Simulation summary

Crystal, Case, Theory, Remark, Fermi contact term a_iso for ⁶⁷Zn [MHz], ⁶⁷Zn hyperfine coupling Axx (smallest-magnitude principal value) [MHz], Principal ⁶⁷Zn hyperfine coupling constant of intermediate magnitude [MHz], ⁶⁷Zn hyperfine principal value (largest in magnitude) [MHz]
amorphous InGaZnO4 (cooled at 3 K/ps), "Zn atom (neighbours O at 1.95, 1.95, 1.96 and 2.00 Å; nearest metal In at 3.00 Å; 4.76 Å from the defect) at an O vacancy (charge +1; the missing O was bonded to 2 Ga and 1 Zn; nearest metals Ga at 1.8 Å, Zn at 2.0 Å, Ga at 2.6 Å, Ga at 3.0 Å and Zn at 3.5 Å)", HSE06 on r²SCAN geometries, not checked against measurements; a learned potential made the glass; the isotropic part lacks core polarization; this form is never the stable one in HSE06, 11.2, 10.3, 10.5, 12.7
amorphous gallium-zinc oxide (1:5 Ga:Zn), "Zn atom (neighbours O at 1.92, 1.96, 1.97 and 2.06 Å; nearest metal Zn at 2.77 Å; 4.67 Å from the defect) at an O vacancy (charge +1; the missing O was bonded to 4 Zn; nearest metals Zn at 1.8 Å, Zn at 2.0 Å, Zn at 2.2 Å, Zn at 2.7 Å and Zn at 3.6 Å)", LAK on r²SCAN geometries, not checked against measurements; a learned potential made the glass; the isotropic part lacks core polarization; this form is never the stable one in HSE06, 8.2, 7.7, 7.8, 9.2